{"compound": "melt-quenched amorphous InGaZnO4 (quench rate 270 K/ps)", "system": "O atom (bonded to 2 Ga and 1 Zn; 2.28 Å from the defect) at an O vacancy holding one H (charge -1; as H on metal; the missing O was bonded to 2 In, 1 Ga and 1 Zn; nearest metals In at 1.9 Å, Ga at 1.9 Å, Zn at 2.0 Å, In at 2.7 Å and Ga at 3.6 Å)", "method": "r²SCAN", "remark": "not checked against measurements; a learned potential made the glass; it may ionize in a larger cell; metals trap two of the electrons, and in HSE06 such forms are almost never as stable as charge +1; without the cell's charged background, about 0.2 eV higher per unit of positive charge; with the core hole its sign may differ", "initial-state O 1s core-level shift (CLS) from the mean O binding energy in the defect-free film [eV]": 0.14, "initial-state O 1s core-level shift (CLS) from the same atom's binding energy in the pristine structure [eV]": 0.07}
{"compound": "amorphous In-Ga-Zn oxide (In:Ga:Zn = 1:3:2)", "system": "O atom (bonded to 2 Ga and 1 Zn; 3.35 Å from the defect) at an O vacancy holding two H (charge +2; as one H on metal and a hydroxyl; the missing O was bonded to 1 Ga and 3 Zn; nearest metals Ga at 1.7 Å, Zn at 2.1 Å, Zn at 2.2 Å, Zn at 2.7 Å and Ga at 3.0 Å)", "method": "r²SCAN", "remark": "not checked against measurements; a learned potential made the glass; includes a lasting rearrangement of the glass; without the cell's charged background, about 0.2 eV higher per unit of positive charge; with the core hole its sign may differ", "initial-state O 1s core-level shift (CLS) from the mean O binding energy in the defect-free film [eV]": -0.27, "initial-state O 1s core-level shift (CLS) from the same atom's binding energy in the pristine structure [eV]": -0.06}